DFT results

According to r²SCAN molecular dynamics, the recoil ejection of SiCl from the surface of clean Si(100)-p(2×2) buckled-dimer surface after addition of 1.7 Cl atoms per nm² (single 9.227 eV recoil event, entire SiCl fragment knocked perpendicularly away from the surface, initially held by 3 Si–Si bonds with its Si atom 1.93 Å lower than the highest atom, lateral cell area 1.18 nm², 0 K) has a net restoring force F acting on the recoiling SiCl at 122.9 fs of 0.54 eV/Å and a net restoring force F acting on the recoiling SiCl at 157.04 fs of 0.22 eV/Å.